Computed values

Hg4SeTe3 in Pmn21, Cl substituting for Se, 1 in 4 | r2SCAN+SOC (remark: doubtful) | energy of substitution: -0.1 eV